* gas-phase dissociation MoO(Me-amd)⁻ → Mo(Me-amd)⁻ + O, Me-amd: N,N'-dimethylacetamidinato: ωB97M-V//ωB97X-D3(BJ) (remark: not checked against measurements; a ground state's spin is unsure) D(0 K) 6.96 eV
* the gas-phase dissociation SnMe3(NH2)⁺ → SnMe3 + NH2⁺: ωB97M-V//ωB97X-D3(BJ) (remark: not checked against measurements) D(0 K) 6.24 eV
* gas-phase dissociation SiHMe⁺ → SiMe⁺ + H: ωB97M-V//ωB97X-D3(BJ) (remark: not checked against measurements) D(0 K) 1.75 eV
* gas-phase dissociation hmds⁺ (rearranged) → (CH3)3SiN + SiMe3⁺, parent molecule: bis(trimethylsilyl)aminyl radical: ωB97M-V//ωB97X-D3(BJ) (remark: not checked against measurements) D(0 K) 4.94 eV
* the gas-phase dissociation SiF3(OPh)⁺ → SiF3⁺ + OPh: ωB97M-V//ωB97X-D3(BJ) (remark: not checked against measurements) D(0 K) 4.89 eV
* gas-phase dissociation Ru(C4H6)(CO)3⁻ (rearranged) → Ru(CO)3⁻ + 1,3-C4H6, ligand: butadiene: ωB97M-V//ωB97X-D3(BJ) (remark: not checked against measurements) D(0 K) 1.49 eV
* gas-phase dissociation Al(CF3)Cl⁺ (rearranged) → AlCl⁺ + CF3: ωB97M-V//ωB97X-D3(BJ) (remark: not checked against measurements) D(0 K) 4.12 eV
* the gas-phase dissociation AlMe2Br⁺ → AlMeBr⁺ + CH3: ωB97M-V//ωB97X-D3(BJ) (remark: not checked against measurements) D(0 K) 0.90 eV
* the gas-phase dissociation AsO2H⁺ → As(O)H + O⁺: ωB97M-V//ωB97X-D3(BJ) (remark: not checked against measurements) D(0 K) 5.90 eV
* gas-phase dissociation BH2(NMe3)⁺ → BH(NMe3) + H⁺: ωB97M-V//ωB97X-D3(BJ) (remark: not checked against measurements; a ground state's spin is unsure) D(0 K) 12.47 eV
* the gas-phase dissociation In(OSiH3)⁺ → In + SiH3O⁺ (rearranged): ωB97M-V//ωB97X-D3(BJ) (remark: not checked against measurements) D(0 K) 1.20 eV
* gas-phase fragmentation of the rearranged RuH2⁺ cation to H⁺ and neutral RuH: ωB97M-V//ωB97X-D3(BJ) (remark: not checked against measurements) D(0 K) 8.75 eV
* gas-phase dissociation AcOtBu⁻ (in loosely held pieces) → (CH3)3COC(O)CH2⁻ + H, parent molecule: tert-butyl acetate: ωB97M-V//ωB97X-D3(BJ) (remark: not checked against measurements; the ion is at best metastable) D(0 K) 2.30 eV
* gas-phase dissociation CH3CCl3⁺ (in loosely held pieces) → CCl3CH2 + H⁺, parent molecule: 1,1,1-trichloroethane: ωB97M-V//ωB97X-D3(BJ) (remark: not checked against measurements) D(0 K) 7.27 eV
* gas-phase dissociation GaMe2(OtBu)⁻ → GaMe(OtBu)⁻ + CH3: ωB97M-V//ωB97X-D3(BJ) (remark: not checked against measurements; the ion is at best metastable) D(0 K) 1.71 eV
* gas-phase dissociation ZrCl3(OSiMe3)⁺ → ZrCl2(OSiMe3) + Cl⁺: ωB97M-V//ωB97X-D3(BJ) (remark: not checked against measurements) D(0 K) 8.39 eV
* gas-phase dissociation NHMe⁺ (rearranged) → CH2=NH⁺ + H, parent molecule: methylaminyl radical: ωB97M-V//ωB97X-D3(BJ) (remark: not checked against measurements) D(0 K) 5.19 eV
* bond cleavage in gaseous IrOCl⁻ yielding IrO⁻ and a neutral Cl atom: ωB97M-V//ωB97X-D3(BJ) (remark: not checked against measurements; a ground state's spin is unsure) D(0 K) 4.80 eV
* gas-phase reaction RuCl(NH2)⁻ → RuCl + NH2⁻: ωB97M-V//ωB97X-D3(BJ) (remark: not checked against measurements) D(0 K) 4.19 eV
* breakup of the free negative ion MgI(OH)⁻ into Mg(OH) and I⁻ fragments: ωB97M-V//ωB97X-D3(BJ) (remark: not checked against measurements) D(0 K) 1.26 eV
* gas-phase dissociation GeMe3(NCO)⁺ → GeMe3⁺ + NCO: ωB97M-V//ωB97X-D3(BJ) (remark: not checked against measurements) D(0 K) 1.27 eV
* breakup of the free negative ion BCl2Br⁻ into BCl2 and Br⁻ fragments: ωB97M-V//ωB97X-D3(BJ) (remark: not checked against measurements) D(0 K) 1.60 eV
* the gas-phase dissociation GaCl3(thf)⁺ → GaCl3 + THF⁺, thf: tetrahydrofuran: ωB97M-V//ωB97X-D3(BJ) (remark: not checked against measurements) D(0 K) 0.44 eV
* bond cleavage in gaseous POI2⁻ yielding PI2⁻ and a neutral O atom: ωB97M-V//ωB97X-D3(BJ) (remark: not checked against measurements) D(0 K) 6.56 eV